Crystal  Case  Method  Remark  Isotropic ²⁷Al hyperfine coupling a [MHz]  Axial ²⁷Al hyperfine coupling b (A∥ = a + 2b) [MHz]
alpha-Al₂O₃  native oxygen interstitial adjacent to yttrium on the aluminum site (Oᵢ–Y_{Al}), charge +1, spin 1/2, about C1 symmetry, nucleus: Al with 6 O at 1.79 to 2.09 Å, 2.71 Å from the atom with the most spin  DFT-HSE06  the isotropic part lacks core polarization  0.78  1.36